rutile GeO$_{2}$, F dopant on an O site next to a missing O atom, charge +1, atom: O with 3 Ge at 1.78 to 1.88 Å, 3.9 Å from the defect by PBEsol ΔSCF on r2SCAN geometries (remark: such values missed their lab check) -> O 1s core-level shift (CLS) referenced to the ideal bulk crystal 0.76 eV
wurtzite GaN (P63mc), F on N's site next to interstitial H, in its lowest form at each charge by hybrid DFT (HSE06) (remark: the pair may not be bound; not checked against measurements) -> (3+/1+) CTL above the VBM 1.19 eV, pressure coefficient of the (+3/+1) charge transition level with respect to the valence band edge -13 meV/GPa, pressure derivative of the (+3/+1) level depth below the conduction-band minimum 51 meV/GPa
amorphous mixed oxide of indium, gallium and zinc in the atomic proportions 3:1:1, O atom (bonded to 2 In and 1 Ga; 3.35 Å from the defect) at an O vacancy (charge +2; the missing O was bonded to 3 In; nearest metals In at 2.1 Å, In at 2.2 Å, In at 2.3 Å, In at 3.2 Å and In at 3.3 Å) by HSE06 on r2SCAN geometries (remark: such values missed their lab check; a learned potential made the glass; the sign means little, as η is near 1) -> NQCC C_Q for ¹⁷O 2.69 MHz
V on Ru(0001) in pseudomorphic registry by DFT-PBEsol (remark: the same calculation in r2SCAN+rVV10 missed its lab check on wetting) -> energy per atom to add ML 1, referenced to strain-free bulk metal (negative if wetting) 0.09 eV, per-atom energy of added monolayer 2 with the unstrained bulk metal as zero -0.14 eV, per-atom energy of added monolayer 3 with the unstrained bulk metal as zero 0.09 eV, change in surface free energy from the first ML at 0 K, with the metal chemical potential set to the bulk metal 0.22 J m⁻²
amorphous mixed oxide of indium, gallium and zinc in the atomic proportions 1:3:2, O atom (bonded to 1 In and 2 Ga; to 2 Ga and 1 Zn without the defect; 2.91 Å from the defect) at an O vacancy holding one H (charge +1; as H on metal; the missing O was bonded to 2 Ga and 1 Zn; nearest metals Ga at 2.0 Å, Ga at 2.0 Å, Zn at 2.9 Å, Ga at 3.2 Å and Ga at 3.3 Å) by LAK on r2SCAN geometries (remark: such values missed their lab check; a learned potential made the glass) -> NQCC C_Q for ¹⁷O 4.96 MHz
reaction 2 Al(CH3CH(CH2)CH3)3(g) + Ir(C2H4)2Cp(g) → IrAl(s) + AlCp(g) + 6 CH3C(CH2)CH3(g) + 2 C2H4(g) + 3 H2(g) by ωB97M(2) with measured sublimation enthalpies and rev-vdW-DF2's formation energy of the solid (remark: the same calculation in ωB97M-V missed its lab check) -> ΔH(298 K) of reaction 3.73 eV
reaction Ti(NH3)CpCl2* → Ti(NH2)CpCl2* + H* on N/Ti-terminated TiN(100) by rev-vdW-DF2 -> N–H distance in the transition state, breaking bond 1.38 Å, magnitude of the imaginary vibrational wavenumber at the saddle point, slab kept rigid 1434 1/cm, net QTAIM charge on the adsorbate in the transition state -0.32 e, zero-point vibrational energy correction to the forward reaction barrier -0.14 eV
zircon-type HfSiO$_{4}$, P dopant on a Si site, charge 0, spin 1/2, about C2 symmetry, nucleus: Si with 4 O at 1.62 to 1.63 Å, 5.5 Å from the atom with the most spin, mean of 2 alike by PBEsol on HSE06 geometries (remark: this charge is never the stable one) -> ∫(ρ↑ − ρ↓) dV over the atom's Voronoi cell 0.001 electrons
Ag (Fm$\bar{3}$m), Mo_Ag at the (111) CTB by DFT (r2SCAN) (remark: this method missed its lab check) -> change in fault energy per 1% of sites, estimated for a dilute random solid solution 0.6 mJ/m²
Al (Fm$\bar{3}$m), free-standing (110) slab, 1.13 nm thick,, number of atomic layers N = 8 by PBEsol on rescaled r2SCAN geometries (remark: not checked against measurements) -> E − E$_{bulk}$ per atom at 0 K 0.203 eV per atom, energy relative to bulk, normalised to the nominal surface area (T = 0 K) 1.14 J m⁻²
intact In–O bond near the amorphous HfO$_{2}$/amorphous InGaZn$_{4}$O$_{7}$ interface, 0.7 Å into the amorphous InGaZn4O7 from interface 2, total charge 0, reaction: among the atoms of In-O + HF, a step that breaks Ga-F, Zn-O, Zn-O, Zn-O, O-Hf, Hf-O, Hf-O and O-H and forms Zn-F, Zn-O, Zn-O, O-Hf, O-Hf, Hf-O, Hf-O and O-H by DFT (r2SCAN) (remark: one path at one site in one model; a more direct path may be much lower; an end point may not be fully relaxed; may include a change elsewhere in the stack; more than one step, with one saddle converged; not checked against measurements) -> apparent activation energy relative to the separated neutral site and gas-phase HF 0.10 eV
the reaction CFO* → CF* + O* on Ir(111) by harmonic transition-state theory on RPBE//rev-vdW-DF2 -> log₁₀ of the forward rate constant k$_{f}$ (s⁻¹) at 200 °C -7.2, log₁₀ of the forward rate constant k$_{f}$ (s⁻¹) at 300 °C -3.7, log₁₀ of the forward rate constant k$_{f}$ (s⁻¹) at 400 °C -1.3, log10 of the reverse rate constant in s⁻¹ at 300 °C, per site at unit coverages -2.1